DFT results

Ba4Li3AgCu4As8 (I-42m); MS0 (remark: doubtful: it includes the strain energy of another functional's geometry); excess enthalpy over a mechanical mixture of P4/nmm BaAgCuAs2 and P4/nmm BaLiCuAs2 -8.272 meV/atom